insertion reaction of Al(CH3) with the H3CH2Si–SH σ bond; CCSD(T) (Psi4, basis: cc-pV(T+d)Z); net energy change from reactants to products -162.25 kJ mol⁻¹
GeH(NH2) insertion into FH2Si-Cl; MP2 (PySCF); net energy change from reactants to products -54.55 kJ mol⁻¹
insertion reaction of AlCl with the ClH2Si–OH σ bond; CCSD(T) (PySCF, basis: cc-pV(T+d)Z); net energy change from reactants to products -90.34 kJ mol⁻¹